DFT results

| Formula | Symmetry | Case | Method | Remark | Result |
|---|---|---|---|---|---|
| amorphous InGaZnO4 | - | Ga atom (bonded to 4 O; 3.96 Å from the defect) at an O vacancy holding one H (charge -1; as H on metal; the missing O was bonded to 3 In and 1 Ga; nearest metals Ga at 1.5 Å, Zn at 1.9 Å, Ga at 2.2 Å, Zn at 3.2 Å and Ga at 3.3 Å) | LAK on r2SCAN geometries | such values missed their lab check; a learned potential made the glass; metals trap two of the electrons, and in HSE06 such forms are almost never as stable as charge +1 | quadrupole coupling C_Q of ⁷¹Ga -14.2 MHz |
| adsorbed H atom on the Al-terminated RuAl(100) surface precovered with 20.5 O atoms/nm² | - | 1.07 nm² cell | optB88-vdW//rev-vdW-DF2 | the same calculation in rev-vdW-DF2 missed its lab check on clean surfaces; the surface itself rearranges; an adsorbed state may be short-lived; the layer has a lower arrangement that the search missed; may include a further rebuilding of the surface | formation energy (against H2(g)) -0.60 eV; change in adsorption energy from the clean surface (positive if weaker) -0.35 eV |
| amorphous Si3N4 with 4.3 NH2 and 4.3 NH per nm² | - | reaction [C5H9O2]* + MoCl5 → Cl* + [C5H9O2]MoCl4 at a full inhibitor layer of pivalic acid (bound by tBuCOOH + NH2* → C5H9O2* + NH3; 3.4 per nm²), less one molecule per cell,, 1.16 nm² cell | r2SCAN+rVV10 | one patch of a glass that a learned potential made; the slab has a lower form | Bader charge of the reacting Si atom at the transition state 3.10 e; Bader charge of the reacting O atom at the transition state -1.30 e; Bader charge of the reacting Mo atom at the transition state 2.01 e; Bader charge of the reacting Cl atom at the transition state -0.60 e |
| pair of neutral Si and La atoms in vacuum | - | lowest electronic state found, relative to the separate atoms | scalar-relativistic CCSD(T) | not checked against measurements | interaction energy (0.6 Å apart) 833.5 eV; interaction energy (0.7 Å apart) 502.3 eV; interaction energy (0.8 Å apart) 318.0 eV; interaction energy (0.9 Å apart) 214.2 eV; interaction energy (1 Å apart) 150.6 eV; interaction energy (1.1 Å apart) 105.3 eV |
| amorphous In-Zn-O with In:Zn = 5:1 | - | Zn atom (neighbours O at 1.90, 2.00, 2.07 and 2.07 Å; nearest metal In at 2.87 Å; 2.81 Å from the defect) at interstitial H (charge 0; as H on metal; nearest metals Zn at 1.9 Å, Zn at 2.8 Å, Zn at 3.0 Å, In at 3.0 Å and In at 3.1 Å) | DFT (r2SCAN) | a learned potential made the glass; this form is never the stable one in HSE06 | net s spin on the atom (in its PAW sphere) -0.002 electrons; net p spin on the atom (in its PAW sphere) -0.002 electrons; net d spin on the atom (in its PAW sphere) 0.000 electrons |
| C_O in the TaN(001)/a-SiO2/TaN(001) stack with 4.0 excess O per nm² | - | 2.3 Å from the electrode's outer plane at interface 1, at a site bonded to 1 Si + 1 Ta, 8.0×10¹³ per cm² | hybrid DFT (HSE06) | one site in one model; not checked against measurements | formation energy at the electrode's Fermi level (against graphite and O2 molecules) 6.20 eV |
| hydrogenated amorphous silicon nitride (SiN:H) with 20% H (modelled as Si44N62H26) | - | one Xe atom, at one cell's bottleneck, in a ring of 7 Si and 7 N atoms, centred 1.38 Å from the nearest atom of the undisturbed glass, closest contact Xe to H 2.28 Å | transition-state theory on r2SCAN+rVV10 | not checked against measurements; the glass is a bond-switching model; bonds of the glass change; uncertain by an order of magnitude or more; a real film may be far more permeable | log10 of the permeability in mol/(m s Pa) (that cell's, dilute gas, 25 °C) -122.2; log10 of the permeability in mol/(m s Pa) (that cell's, dilute gas, 200 °C) -82.4; log10 of the permeability in mol/(m s Pa) (that cell's, dilute gas, 400 °C) -62.2 |
| polar orthorhombic (Pca21) HfO2 with La on 3.12% of the cation sites, Gd on 3.12% of the cation sites and compensating vacancies on 1.56% of the O sites | - | stress-free, one quasi-random Hf30LaGdO63 cell, uniform polarization reversal with the polar and spacer layers swapping roles | DFT (r2SCAN) | the same calculation in r2SCAN+rVV10 missed its lab check; another path to the same state is lower; real films switch at far lower fields | intrinsic coercive field from the path's steepest slope (forward) 13.4 MV/cm; intrinsic coercive field from the path's steepest slope (backward) 11.8 MV/cm |
| gaseous MoCl5(OMe2) | - | - | PBE0-D3(BJ) | - | dipole moment 4.84 D; HOMO energy -7.35 eV; theoretical HOMO-LUMO gap 2.47 eV; zero-point energy 234.7 kJ/mol; standard entropy at 298 K 513 J/(mol K); harmonic wavenumber of the strongest infrared band 396 cm-1 |
| gas-phase dissociative ionization e⁻ + Zn(Me-amd)2 → Zn(Me-amd)⁺ + Me-amd + 2 e⁻ | - | Me-amd: N,N'-dimethylacetamidinato | B2GP-PLYP-D3(BJ)//ωB97X-D3(BJ) | not checked against measurements | thermochemical threshold energy at 0 K 10.33 eV |
| amorphous SiO2 surface with an OH density of 4.1 nm⁻² | - | trichloro(propyl)silane adsorbed, 1.45 nm² cell | HSE06-D3(BJ)//r2SCAN+rVV10 | not checked against measurements; one patch of a glass that a learned potential made; the slab has a lower form | molecular adsorption energy (negative if bound) -0.99 eV |
| reaction Ir(C2H4)2(acac)(g) + 7 HCOOH(g) → Ir(s) + 16 CO(g) + 29/2 H2(g) | - | acac: acetylacetonate | ωB97M-V with measured sublimation enthalpies | this method missed its lab check | reaction enthalpy at 298 K 12.43 eV |
| pair of neutral Sb and Pt atoms in vacuum | - | lowest electronic state found, head-on collision, by centre-of-mass energy | scalar-relativistic ωB97M-V | not checked against measurements | distance of closest approach (at 300 eV) 1.015 Å; distance of closest approach (at 1000 eV) 0.762 Å; distance of closest approach (at 3000 eV) 0.561 Å |
| ZnTe | F-43m | slip by 1/2[1-10] on (111), in the shuffle set, with 2×10²⁰ free electrons per cm³ | PBEsol on r2SCAN geometries | not checked against measurements | unstable stacking fault energy (relaxed only along the normal) 677 mJ/m² |
| wurtzite AlN in which Ca replaces 18.8% of the cations and 6.25% of the N sites are left vacant for charge compensation | - | stress-free, one quasi-random Al39Ca9N45 cell | DFT (r2SCAN) | not checked against measurements | lattice constant a 3.240 Å; lattice constant c 5.000 Å |
| interstitial H2 in amorphous InGaZnO_x (In:Ga:Zn = 5:1:6) | - | Fermi level at the conduction band minimum, against H2 gas | hybrid DFT (HSE06) | a learned potential made the glass; not checked against measurements | standard deviation over sites beside voids of the formation energy (charge 0, where H2 stays whole) 0.14 eV |